{"formula": "BaIrSbO6", "sg": "P312, no. 149", "case": "(11-20) facet, film thickness 8.0 Å", "xc": "PBEsol", "magnetic moment [μ_B/atom]": 0.07}
{"formula": "InCrO2", "sg": "R-3m, no. 166", "xc": "r2SCAN", "magnetic moment [μ_B/atom]": 0.75}